Calculated properties

Crystal  Symmetry  Case  Theory  Remark  Activation energy of diffusion with equilibrium vacancies, Zr-rich [eV]  Activation energy of diffusion with equilibrium vacancies, C-rich [eV]
ZrC  Fm-3m  Au migration by the vacancy mechanism, on C's site, paired with a vacancy of C, rich limits set by the pure elements or spontaneous vacancies, ignoring other compounds  r²SCAN  this method missed its lab check; diffusion in real samples may be far faster  3.42  4.57